Computed values

1. hexagonal Ru in P6$_{3}$/mmc, interstitial H paired with Si substituting for Ru, 96-site supercell, pair separation 2.14 Å, 4 common host neighbors, H coordinated by 5 Ru: r2SCAN relaxation volume change ΔV$_{rel}$ on pairing 0.1 Å3, maximum host-atom displacement 0.06 angstrom, QTAIM atomic charge q(Si) 0.42 e, shortest silicon-ruthenium distance 2.54 angstrom, Si off-site displacement 0.15 angstrom, QTAIM atomic charge q(H) -0.22 e